DFT results

| Crystal | Symmetry | Functional | Bare conduction-electron plasma energy E<sub>p</sub> [eV] | Lowest unscreened intraband plasma energy over electric-field directions [eV] | ħω of the lowest plasmon [eV] | −ε<sub>1</sub>/ε<sub>2</sub> at 633 nm | Solar absorptance of an opaque sample [%] | T<sub>lum</sub> (film thickness 10 nm) [%] |
|---|---|---|---|---|---|---|---|---|
| Ca<sub>2</sub>Cu<sub>3</sub>AuGe<sub>4</sub> | P-4m2 | r2SCAN | 5.83 | 5.37 | 14.41 | 1.2 | 33 | 48 |